r2SCAN predicts that an O atom (bonded to 2 Al at 1.67 to 1.70 Å with an angle of 149°; 5.4 Å into the amorphous Al2O3 from the electrode's outer plane) in a stack of Mo(110)/a-Al₂O₃/Mo(110) (remark: one small model of the interface; the stack has a lower, rebuilt form) has an oxygen net charge from Bader partitioning of the ground-state density of -1.70 e and an occupancy gain of the atom carrying the core hole (states within about ±1 eV of E_F) of 0.00.
r2SCAN on r2SCAN+rVV10 geometries predicts that a surface O atom (bonded to Zr, and to Zr of the adsorbate; accepting an H bond from O; 0.3 Å above the adsorbate-free surface's top heavy atom) beside the adsorbed product of the step O-H* + ZrCp(NMe2)3 → O-Zr(C5H5)(NMe2)2* + HNMe2 on hydroxylated m-ZrO₂(1̄11) at a bridging OH coverage of 4.5 nm⁻² (coverage 0.75 per nm²) (remark: the product may have lower forms) has an atoms-in-molecules (AIM) charge on O in the ground state of -1.23 e and a Bader atomic charge q(O) in the core-hole final state, hole charge counted of -0.77 e.
r2SCAN gives Ag on Zn's site next to S on O's site in wurtzite ZnO in P63mc (charge +3, atom: O with 1 S at 1.62 Å and 1 Zn at 2.14 Å, 1.6 Å from the defect) a QTAIM atomic charge of O in the ground state of -1.22 e and a defect-induced change in the Bader charge on oxygen of 0.05 e.
r2SCAN on r2SCAN+rVV10 geometries gives a surface O atom (bonded to H and Si, and to Hf of the adsorbate; level with the adsorbate-free surface's top heavy atom) beside the adsorbed product of the step O-HfCl3* + glycol → O-HfCl2(OCH2CH2OH)* + HCl (earlier: HfCl4 binds at O-H and loses Cl as HCl) on (101)-oriented α-cristobalite SiO₂ with a single-silanol surface concentration of 4.9 × 10¹⁴ cm⁻² (coverage 0.61 per nm²) (remark: the product may have lower forms) an atoms-in-molecules (AIM) charge on O in the ground state of -1.45 e and a Bader atomic charge q(O) in the core-hole final state, hole charge counted of -0.89 e.
r2SCAN predicts that Zn on Sn's site next to interstitial H in rutile SnO2 in P42/mnm (charge -1, atom: O with 2 Sn at 2.00 to 2.01 Å and 1 Zn at 2.14 Å, 2.1 Å from the defect) has a QTAIM atomic charge of O in the ground state of -1.28 e and a defect-induced change in the Bader charge on oxygen of 0.01 e.
r2SCAN predicts that the Oᵢ–Al_Zn complex in InGaZnO₄ (IGZO) in P2/m (Ga and Zn ordered in rows, charge +1, on the O site with 2 Ga at 1.89 to 1.90 Å and 2 Zn at 1.99 to 2.34 Å, atom: O with 1 O at 1.46 Å, 1 Ga at 1.87 Å and 1 Al at 1.91 Å, part of the defect) has a QTAIM atomic charge of O in the ground state of -0.78 e.
r2SCAN on r2SCAN+rVV10 geometries predicts that an O atom (bonded to H and C) of gaseous trifluoroacetic acid (CF3COOH) (isolated molecule) has an atoms-in-molecules (AIM) charge on O in the ground state of -1.19 e and a Bader atomic charge q(O) in the core-hole final state, hole charge counted of -0.73 e.
r2SCAN gives an O atom (bonded to 1 Hf at 2.01 Å and 2 W at 2.02 to 2.09 Å; 2.6 Å from the defect's centre; 1.6 Å into the monoclinic HfO2(010) from the electrode's outer plane) at interstitial N (1.7 Å into the monoclinic HfO2(010) from the electrode's outer plane) in a stack of W(110)/m-HfO₂(010)/W(110) MIM structure with 5.6 added oxygen atoms per nm² (remark: one small model of the interface; atoms move off their sites) an oxygen net charge from Bader partitioning of the ground-state density of -1.21 e and an occupancy gain of the atom carrying the core hole (states within about ±1 eV of E_F) of -0.05.
r2SCAN predicts that the point defect Ta_Al in α-aluminum oxide (charge +2) has a 3-atom average of the O net atomic charge (Bader) at 1.9 Å from the defect center of -1.45 e, a 3-atom average of the O net atomic charge (Bader) at 2.0 Å from the defect center of -1.53 e, a q_Bader(Al) for one atom 2.8 Å from the defect center of 2.50 e, a 3-atom average of the Al net atomic charge (Bader) at 2.9 Å from the defect center of 2.51 e, a 3-atom average of the O net atomic charge (Bader) at 3.2 Å from the defect center of -1.67 e and a 2-atom average of the Al net atomic charge (Bader) at 3.3 Å from the defect center of 2.51 e.
r2SCAN on r2SCAN+rVV10 geometries predicts that an O atom (bonded to C, and to Ru of the surface) of intact adsorbed EtCOOH on clean Ru(0001) surface (coverage 0.99 per nm²) has an atoms-in-molecules (AIM) charge on O in the ground state of -1.20 e, a Bader atomic charge q(O) in the core-hole final state, hole charge counted of -0.75 e and a ΔN_Bader of the adsorbate (core-hole state minus ground state, overestimates charge transfer) of 0.56.
r2SCAN on r2SCAN+rVV10 geometries gives a surface O atom (bonded to 3 Mo, and to Si of the adsorbate; 0.1 Å above the adsorbate-free surface's top heavy atom) beside intact adsorbed SiMe2(NMe2)2 on Mo(110) with one threefold-site O atom per two top-layer Mo atoms (2×1 periodicity) (coverage 0.89 per nm²) an atoms-in-molecules (AIM) charge on O in the ground state of -1.28 e and a Bader atomic charge q(O) in the core-hole final state, hole charge counted of -0.86 e.
r2SCAN gives the point defect Sr_Ga in monoclinic gallium(III) oxide (charge -1, on the Ga site with 6 O at 1.94 to 2.07 Å, atom: O with 2 Ga at 1.78 Å and 1 Sr at 2.26 Å, 2.3 Å from the defect) a QTAIM atomic charge of O in the ground state of -1.34 e and a defect-induced change in the Bader charge on oxygen of -0.04 e.